Calculations on the point defect Au_{Hf} in zircon-type HfSiO₄ with r²SCAN (remark: the spin is unsure) yield a local moment on the Au atom (charge 0, in its PAW sphere) of 0.36 μB and a local moment on the Au atom (charge -2, in its PAW sphere) of 0.65 μB.